Nb4W5 (space group I4/mmm), (100) surface, 4.8 Å film by HSE06 (remark: doubtful: it includes the strain energy of another functional's geometry) -> surface energy 3.99 J/m²
Sc6InAl5 (space group Immm), neutral Sc vacancy (next to 6 Al, 2 In and 6 Sc), 24-atom cell by r2SCAN -> mean outward shift of the defect site's first shell of neighbours -0.134 Å, largest shift of a host atom 0.491 Å
(11$\bar{2}$0)-oriented BaReF$_{6}$ surface (space group R$\bar{3}$m, #166), film thickness 7.5 Å by r2SCAN+rVV10 -> electron affinity 3.53 eV
YTiF6 (space group Fm-3m) by PBEsol+DMFT -> largest lasting moment of a d shell in the paramagnet 0.975 μB, largest instantaneous moment of a d shell 1.207 μB
Au (gold) (space group R$\bar{3}$m, #166), (0001) facet, film thickness 21.4 Å by rev-vdW-DF2 (remark: doubtful: it includes the strain energy of another functional's geometry) -> surface energy 1.08 J/m² [measured: Au (Fm-3m): mean surface energy = 1.39 J/m² (polycrystal)]
ordered FeAsSb$_{0.25}$P$_{0.75}$ (space group Cm, #8) by PET-OMat-S (machine-learned potential) -> shear modulus (Hill average) 100.3 GPa, Young's modulus (Hill average) 244.3 GPa, highest zone-centre vibration of the computed cell 400.1 cm⁻¹, energy of mixing from FeAsP and FeAsSb in the P2/m structure -3.134 meV/atom, Poisson's ratio (Hill average) 0.218, longitudinal speed of sound in a polycrystal 6.361 km/s
VPt2Pd6 (space group Fmmm) by PET-OMat-S (machine-learned potential) -> lowest optical phonon at the zone centre (negative if imaginary) 91.69 cm⁻¹
(11$\bar{2}$0)-oriented SrCuBi surface (space group P$\bar{6}$m2, #187), film thickness 4.5 Å by r2SCAN -> ionization potential 3.13 eV
(010)-oriented La$_{5}$YAs$_{6}$ surface (space group C2/m, #12), film thickness 6.4 Å by r2SCAN -> mean distance to the nearest neighbour 2.988 Å, distance between the film's outermost nuclei 4.219 Å, shortest distance between two atoms 2.977 Å
Y4As3Te (space group P63/mmc), neutral As vacancy (site 1 of 2), 48-atom cell by r2SCAN -> density of states within about 0.4 eV of the Fermi level 0.299 states/eV per atom
In6AlP7 (space group C2), Ga substituting for In (site 3 of 3), 1 in 12 by PBEsol (remark: doubtful: it relaxed to a cell whose proportions differ from the given one's by over 8%) -> substitution energy -0.29 eV
Hf2Fe12P7 (space group P-6) by r2SCAN (remark: doubtful) -> density of states within about 0.4 eV of the Fermi level 0.539 states/eV per atom, spin polarisation near the Fermi level -27.78 %, largest spin moment on one atom 2.047 μB